First-principles data

Task: estimate the r2SCAN+rVV10//rev-vdW-DF2 result for the reaction cyclo[CCCHCHCH]* → CCHCHCHC* on Mo(110) precovered with 10.7 O per nm² (simulation cell of 1.12 nm² in the surface plane) (remark: the same calculation in rev-vdW-DF2 missed its lab check on clean surfaces' barriers; the layer rearranges into a higher form than its reference, and a lower one may exist; the layer has a lower arrangement that the search missed).
Answer: reverse activation barrier from the adsorbed product 1.26 eV